First-principles data

compound, symmetry, method, result
Ti3As2S6, "R-3m, No. 166", r2SCAN+rVV10, energy above competing phases 7 meV/atom
Cs6LaSc(AsO4)4, "C2/m, No. 12", r²SCAN, energy above competing phases 8 meV/atom
K2Na2Mg3H10, "I4/mmm, No. 139", r²SCAN, energy above competing phases 34 meV/atom
HfSnO4, "Pnc2, No. 30", r²SCAN, energy above competing phases 36 meV/atom
InAlS3, "Pnnm, No. 58", r2SCAN+rVV10, energy above competing phases 4 meV/atom
BaIr3B2, "P6/mmm, No. 191", r²SCAN, energy above competing phases 68 meV/atom; states at Fermi level 0.18 per eV per atom
V2WO8, "Cm, No. 8", r²SCAN, energy above competing phases 17 meV/atom
Pd2Pt2Te, "Cmcm, No. 63", r²SCAN, energy above competing phases 70 meV/atom; states at Fermi level 1.05 per eV per atom
BiCuS2, "P3m1, No. 156", r²SCAN, energy above competing phases 26 meV/atom
LiLaSb, "F-43m, No. 216", r²SCAN, energy above competing phases 213 meV/atom; states at Fermi level 0.48 per eV per atom
PdGa2, Fm-3m, r²SCAN, energy above competing phases 20 meV/atom; states at Fermi level 0.35 per eV per atom
Ni6InSb, "Fm-3m, No. 225", r²SCAN, energy above competing phases 36 meV/atom; states at Fermi level 0.63 per eV per atom
Pr4Zn2P2O5, "Cmce, No. 64", r²SCAN, energy above competing phases 37 meV/atom
GaAlS3, P-3m1, r2SCAN+D4, energy above competing phases 26 meV/atom
RbAu4Sn5, "P-6m2, No. 187", r²SCAN, energy above competing phases 40 meV/atom; states at Fermi level 0.32 per eV per atom
Li2RaBaH6, "P4/mmm, No. 123", r²SCAN, energy above competing phases 1 meV/atom
TlAlSi3P4, Cm, r2SCAN+rVV10, energy above competing phases 52 meV/atom
GaAlPSe, "R3m, No. 160", optB86b-vdW, energy above competing phases 5 meV/atom
K3W2Co4As6, I4/mmm, r²SCAN, energy above competing phases 20 meV/atom; states at Fermi level 0.25 per eV per atom
MoNi2P3, "P-6m2, No. 187", r²SCAN, energy above competing phases 34 meV/atom; states at Fermi level 0.35 per eV per atom
NdThP3Se, "P21/m, No. 11", r²SCAN, energy above competing phases 7 meV/atom
BiCl3, "P-3, No. 147", HSE06+D3, energy above competing phases 8 meV/atom
ZrReGe, "P-62m, No. 189", r²SCAN, energy above competing phases -40 meV/atom; states at Fermi level 0.25 per eV per atom
TmRhSi3, "Cmmm, No. 65", r²SCAN, energy above competing phases 43 meV/atom; states at Fermi level 0.36 per eV per atom
SrCa3CdF10, "Cm, No. 8", r2SCAN+rVV10, energy above competing phases 12 meV/atom
PuFeC2, "Amm2, No. 38", r²SCAN, energy above competing phases 70 meV/atom; states at Fermi level 0.54 per eV per atom
CdZnSnF6, "P-421m, No. 113", r²SCAN, energy above competing phases 58 meV/atom
BaFeO3, "R3m, No. 160", r2SCAN+U, energy above competing phases -38 meV/atom
NaLa8H8S6, R3m, r²SCAN, energy above competing phases 19 meV/atom; states at Fermi level 0.11 per eV per atom
Y2O2(SeO3), "P21/m, No. 11", r2SCAN+rVV10, energy above competing phases 13 meV/atom
Al4GeO2(AsO4)4, P1, r²SCAN, energy above competing phases 23 meV/atom
AcMgSi, "I4/mmm, No. 139", r²SCAN, energy above competing phases 28 meV/atom; states at Fermi level 0.27 per eV per atom